Formula; Symmetry; Functional; Result
Hf6O; #148; r2SCAN meta-GGA; ρλ product along the least favorable axis 48.1 ×10⁻¹⁶ Ω m²
BaSrYCu4O8; #38; r2SCAN meta-GGA; ρλ product along the least favorable axis 522 ×10⁻¹⁶ Ω m²
CrMnAl4; P4/mmm; r2SCAN meta-GGA; "ρλ product along the least favorable axis 103 ×10⁻¹⁶ Ω m²; degree of spin polarization of the current 33 %"
Nb12IrSn3; #47; r2SCAN meta-GGA; ρλ product along the least favorable axis 25.5 ×10⁻¹⁶ Ω m²